Simulation summary

At the r²SCAN ΔSCF on r²SCAN+rVV10 geometries level, a surface Zr atom (bonded to 6 O, and to O of the adsorbate; 1.3 Å below the adsorbate-free surface's top heavy atom) beside intact adsorbed H2O on pristine monoclinic ZrO2(-111) (surface concentration Γ = 0.75 nm⁻²) (remark: its lab check passed, but had no case like this; its calibration, in a metal, may not carry over; at best metastable, as a reacted form is lower; less sure for a transition metal in a compound) shows a core-level Zr 3d5/2 binding energy (from the vacuum level of the adsorbate-free surface, calibrated to one measured line) of 186.81 eV.